LaAuCuGa2 in P4/nmm was studied in PBEsol, where its formation enthalpy equals -0.58 eV/atom. Within TPSS, Mg2Cd3S3Se2 in R3m, #160 (remark: doubtful: it includes the strain energy of another functional's geometry) is found to have a formation enthalpy of -0.93 eV/atom. Within RPA@PBEsol, WVSSe3 in P3m1, #156 (remark: doubtful: it includes the strain energy of another functional's geometry) is found to have a formation enthalpy of -0.64 eV/atom. Within rVV10, Sn2SSe3 in Pmm2 is found to have a formation enthalpy of -0.22 eV/atom. RuAl2 in I4/mmm, #139 was studied in MACE-MPA-0 (machine-learned potential), where its formation enthalpy equals -0.69 eV/atom. Within PET-MAD-S 1.6 (machine-learned potential), TiPtSn in P63/mmc, #194 is found to have a formation enthalpy of -0.68 eV/atom. CoPdAs in P4/nmm, #129 was studied in HSE06 (remark: doubtful: it includes the strain energy of another functional's geometry), where its formation enthalpy equals -0.28 eV/atom. Nb2Mn3Co in R-3m, #166 was studied in LDA (remark: doubtful: it includes the strain energy of another functional's geometry), where its formation enthalpy equals -0.23 eV/atom.